r²SCAN predicts that CsRbCaH4 [I4mm] has a Debye temperature from elastic wave velocities of 237.6 K.
GGA-PBEsol predicts that MgGe2O5 [Cmcm] has a Debye temperature from elastic wave velocities of 604.5 K.
GGA-PBEsol gives 1T-platinum ditelluride a Debye temperature from elastic wave velocities of 222.1 K.
GGA-PBEsol predicts that Pt10SnGe [P-1] has a Debye temperature from elastic wave velocities of 189.5 K.
GGA-PBEsol gives ScPtGa [P-6m2] a Debye temperature from elastic wave velocities of 288.4 K.
GGA-PBEsol gives Ag2GeSSe2 [Cmc2_1] a Debye temperature from elastic wave velocities of 190.5 K.
GGA-PBEsol gives Co2RhNi3Mg6 [Immm] a Debye temperature from elastic wave velocities of 446.8 K.
GGA-PBEsol gives ZnSiGeO5 [C2/c] a Debye temperature from elastic wave velocities of 577.5 K.
GGA-PBEsol gives MoCoRh5Al [Pmmm] a Debye temperature from elastic wave velocities of 505.9 K.
PET-MAD-S 1.6 (machine-learned potential) predicts that Cs2ScBiTe4 [P2/m] has a Debye temperature from elastic wave velocities of 170.9 K.
GGA-PBEsol gives InBAl3Sb5 [Imm2] a Debye temperature from elastic wave velocities of 262.5 K.
r²SCAN gives calcium peroxide [C2/c] a Debye temperature from elastic wave velocities of 554.1 K.
GGA-PBEsol gives Rb2Cd2OSe2 [C2/m] a Debye temperature from elastic wave velocities of 183.4 K.
GGA-PBEsol predicts that CsBiS2 [R-3m] has a Debye temperature from elastic wave velocities of 214.2 K.
GGA-PBEsol gives ordered YCo2Al0.5Ga1.5 [Amm2] a Debye temperature from elastic wave velocities of 345.1 K.
GGA-PBEsol gives ordered MgS0.25Se0.25Te0.5 [Amm2] a Debye temperature from elastic wave velocities of 219.9 K.